monoclinic NbMo2S5Se (space group Cm) by r2SCAN+D3(BJ) => volume 19 Å³/atom
monoclinic Sr2Cu (space group C2/m), V_Cu^× defect, supercell of 36 atoms by SOGGA => density of states within about 0.4 eV of the Fermi level 0.862 states/eV per atom
monoclinic NbWTi4Si2C8 (space group Pm) by HSE06 => volume 12 Å³/atom
Pt4Ni4Ge5Si3 (space group Cm), neutral Pt-on-Ge antisite (site 1 of 4), 32-atom cell by r²SCAN => density of states within about 0.4 eV of the Fermi level 0.322 states/eV per atom
tetragonal DyRh2Si2 (space group I4/mmm) by PBEsol+DMFT => largest lasting moment of a d shell in the paramagnet 0.024 μB, largest instantaneous moment of a d shell 1.179 μB, mass enhancement of the quasiparticles 1.042
triclinic CuTa2O6(100) (space group P-1), thickness t = 3.6 Å by r²SCAN (remark: not the ground state) => surface energy 0.8 J/m2
tetragonal Cs2TlVSe4 (space group I-42m), Cd_Tl defect, 1/4 substitution by PBEsol => net spin moment of the cell 1 μB, largest spin moment on one atom 0.473 μB
ScHfPt4Si2 (space group Amm2) by PET-OMAD-S (machine-learned potential) => shear modulus (Hill average) 82.96 GPa, Young's modulus (Hill average) 218.0 GPa, Poisson's ratio (Hill average) 0.314
tetragonal Hf5CN4 (space group I4/mmm), V_N^× defect (site 1 of 2), 50-atom cell, μ_i = μ_i(pure element) by BEEF-vdW (remark: doubtful: it includes the strain energy of another functional's geometry) => defect formation energy 3.3 eV
monoclinic Fr8Hg2As3P (space group Pm) by HSE06 => energy of formation -0.4 eV/atom
rhombohedral InGa4PAs4(11-20) (space group R3m), thickness t = 8.1 Å by HSE06 => electron affinity 3.7 eV
Ti2NbSb (space group P4/mmm) by PBEsol+DMFT => largest lasting moment of a d shell in the paramagnet 0.126 μB, largest instantaneous moment of a d shell 1.736 μB, mass enhancement of the quasiparticles 1.168
tetragonal CaMnAsH (space group P4/nmm), V_Ca^× defect, supercell of 32 atoms by SOGGA => density of states within about 0.4 eV of the Fermi level 0.633 states/eV per atom, spin polarisation near the Fermi level 1.83 %, net spin moment of the cell 24.38 μB, largest spin moment on one atom 3.178 μB
cubic V6CrGe (space group Pm-3), v_V^× defect, 32-atom cell, μ_i = μ_i(pure element) by HSE06 (remark: doubtful: it includes the strain energy of another functional's geometry) => defect formation energy 3.3 eV
orthorhombic BaAg2VS4 (space group I222) by PET-OMat-S (machine-learned potential) => volume 24 Å³/atom
monoclinic MgZn5S3Se3 (space group Cm), Au_Zn defect (site 4 of 5), 1/15 substitution by r2SCAN+D3(BJ)-ATM => substitution energy 2.8 eV